Ti3SiO4 (Imm2) / DFT (LDA) / density of electronic states g(E) within roughly 0.2 eV on either side of the Fermi level: 0.362 states/eV per atom
Zn3S2Se (P3m1) / PBE+D3(BJ) (remark: doubtful: it includes the strain energy of another functional's geometry) / ΔHf: -0.8 eV atom⁻¹
GaAlNAs (P3m1) / PW91 / density of electronic states g(E) within roughly 0.2 eV on either side of the Fermi level: 0.101 states/eV per atom
ScNbCS (R3m), under uniaxial strain of -2.4% in the [0001] direction, other dimensions fixed / DFT-PBEsol / density of electronic states g(E) within roughly 0.2 eV on either side of the Fermi level: 0.299 states/eV per atom / ⟨vF⟩: 3.527 10⁵ m/s / elastic strain energy: 8.093 meV atom⁻¹ / uniaxial normal stress (compression negative): -7.120 GPa
chromium(III) telluride (R-3), under uniaxial strain of +3.6% in the [0001] direction, other dimensions fixed / DFT-HSE06 / maximum local spin moment: 3.232 Bohr magnetons; vs experimental value: unstrained Cr2Te3 (P-31c): ordered moment 2.1 μB (for Cr, neutron diffraction)
Ca4CTeI2 (C2/m) / DFT-PBE / theoretical smallest valence-to-conduction band gap at the same k-point: 1.015 eV
magnesium zinc oxide Mg2ZnO3 (P-3m1), under uniaxial strain of +1.6% in the [1-100] direction, other dimensions fixed / MACE-MPA-0 (machine-learned potential) / elastic strain energy: 2.243 meV atom⁻¹ / uniaxial normal stress (compression negative): 4.506 GPa
nickel oxide (P4/nmm) / optB88-vdW / density of electronic states g(E) within roughly 0.4 eV on either side of the Fermi level: 0.902 states/eV per atom